N12-SX run on Ba2ZnAsSb in No. 36, constrained to the Sr2ZnAsSb lattice finished: calculated smallest direct gap = 1.063 eV
BLYP run on Ag2MnSeO6 in No. 146, 120° spiral spin structure finished: largest spin moment on one atom = 2.448 μB, energy relative to the parallel start = -1.478 meV per Mn atom
HSE06 run on Cd2Zn3Se5 in No. 119, ε_biax = +2.4% in the (001) plane finished: lattice constant a = 4.238 Å, lattice constant c = 28.74 Å, density = 5.249 g/cm³, mean distance to the nearest neighbour = 2.547 Å, shortest distance from Zn to its first shell of neighbours = 2.502 Å, longest distance from Zn to its first shell of neighbours = 2.506 Å
HSE06 run on As5P, two-dimensional crystal (remark: doubtful) finished: ionization potential = 4.33 eV
EAM (force field) run on WAl5 in No. 155, ε_biax = -2% in the (10-10) plane finished: energy relative to the unstrained cell = 5.397 meV/atom, mean in-plane stress, positive in tension = -2.430 GPa
r2SCAN run on Y3GeN in Pm-3m finished: density of states within about 0.2 eV of the Fermi level = 0.542 states/eV per atom
PBEsol run on Ba3RuFe2Se9 in No. 164 finished: density = 6.286 g/cm³, mean distance to the nearest neighbour = 2.644 Å, lattice constant a = 6.917 Å, lattice constant c = 8.515 Å, mean distance from the Se site to its 2 nearest neighbours = 2.450 Å
SevenNet-l3i5 (machine-learned potential) run on Ba2SbBr in No. 166 (remark: without LO-TO splitting) finished: highest zone-center phonon = 97 cm-1
MACE-MPA-0 (machine-learned potential) run on Ti2SiWC4 in No. 156 finished: shear modulus (Hill average) = 65.33 GPa, Young's modulus (Hill average) = 174.7 GPa, elastic constant C11 = 275.3 GPa, elastic constant C12 = 137.8 GPa, elastic constant C13 = 124.8 GPa, elastic constant C33 = 285.6 GPa
TM run on NbMnRuGa in F-43m, -4.5% biaxial strain in the (001) plane finished: density of states within about 0.2 eV of the Fermi level = 0.715 states/eV per atom, mean Fermi velocity = 2.234 10⁵ m/s, spin polarisation near the Fermi level = -82.07 %, largest spin moment on one atom = 0.967 μB
HSE06+D3 run on Hf4TiSSe9 in Cm finished: calculated smallest direct gap = 1.010 eV
HSE06 run on Zn3STe2 in No. 24 finished: density = 5.745 g/cm³, mean distance to the nearest neighbour = 2.538 Å, lattice constant a = 4.108 Å, lattice constant b = 7.224 Å, lattice constant c = 18.83 Å
r2SCAN run on CdSe in No. 217, constrained to the HgSe lattice finished: median energy of the optical transitions = 4.980 eV
r2SCAN+rVV10 run on CuGeOS in No. 129 finished: volume = 17.7 Å³/atom
r2SCAN run on NaGaTe2 in No. 115 finished: median energy of the optical transitions = 4.654 eV
LDA run on Fe4Co2PdNi in No. 99, under 4 GPa pressure finished: magnetic moment = 1.88 μB/atom